Task: estimate the an optimally tuned hybrid (PBE-based, with a spin-orbit correction) result for ordered Ga0.25Al0.75N (No. 6).
Answer: theoretical E_g^dir − E_g (optimally tuned hybrid) 0.00 eV

Q: What does an optimally tuned hybrid (PBE-based, with a spin-orbit correction) give for Tl2SnSb2Se6 (P-3)?
A: The theoretical E_g^dir − E_g (optimally tuned hybrid) is 0.24 eV.

Q: What does an optimally tuned hybrid (PBE-based, with a spin-orbit correction) give for Zn2HgCaS4 (No. 121)?
A: The theoretical E_g^dir − E_g (optimally tuned hybrid) is 0.00 eV.

Task: estimate the an optimally tuned hybrid (PBE-based, with a spin-orbit correction) result for chalcopyrite CuBSe2.
Answer: theoretical E_g^dir − E_g (optimally tuned hybrid) 0.00 eV

Q: What does an optimally tuned hybrid (PBE-based, with a spin-orbit correction) give for LiBaP3O9·3H2O (No. 2)?
A: The theoretical E_g^dir − E_g (optimally tuned hybrid) is 0.00 eV.

Q: What does an optimally tuned hybrid (PBE-based, with a spin-orbit correction) give for In2CaP2 (No. 194)?
A: The theoretical E_g^dir − E_g (optimally tuned hybrid) is 0.17 eV.

Q: What does an optimally tuned hybrid (PBE-based, with a spin-orbit correction) give for Ge3As2P (C2/m)?
A: The theoretical E_g^dir − E_g (optimally tuned hybrid) is 0.11 eV.

Q: What does an optimally tuned hybrid (PBE-based, with a spin-orbit correction) give for BaMg2Sb2 (P-3m1)?
A: The theoretical E_g^dir − E_g (optimally tuned hybrid) is 0.76 eV.

Q: What does an optimally tuned hybrid (PBE-based, with a spin-orbit correction) give for AgCdAlTe3 (C2221)?
A: The theoretical E_g^dir − E_g (optimally tuned hybrid) is 0.00 eV.

Task: estimate the an optimally tuned hybrid (PBE-based, from HSE06's permittivity, with a spin-orbit correction) result for Ag3PO4 (P-3m1) (permittivity: HSE06).
Answer: theoretical E_g^dir − E_g (optimally tuned hybrid) 0.76 eV

Task: estimate the an optimally tuned hybrid (PBE-based, with a spin-orbit correction) result for WZr3N6 (No. 36).
Answer: theoretical E_g^dir − E_g (optimally tuned hybrid) 0.33 eV

Task: estimate the an optimally tuned hybrid (PBE-based, with a spin-orbit correction) result for Y2O4 (No. 12).
Answer: theoretical E_g^dir − E_g (optimally tuned hybrid) 0.15 eV

Q: What does an optimally tuned hybrid (PBE-based, with a spin-orbit correction) give for hexagonal perovskite cesium magnesium chloride?
A: The theoretical E_g^dir − E_g (optimally tuned hybrid) is 0.00 eV.

Task: estimate the an optimally tuned hybrid (PBE-based, with a spin-orbit correction) result for KLi2As (Pmmn).
Answer: theoretical E_g^dir − E_g (optimally tuned hybrid) 0.00 eV

Task: estimate the an optimally tuned hybrid (PBE-based, with a spin-orbit correction) result for SbSiTe3 (No. 148).
Answer: theoretical E_g^dir − E_g (optimally tuned hybrid) 0.00 eV